First-principles data

* Sr4Zr4O11 in P1: r2SCAN+D3(BJ) calculated largest gap near E<sub>F</sub> 2.815 eV, calculated ε(lowest unoccupied) − ε(highest occupied) 0.618 eV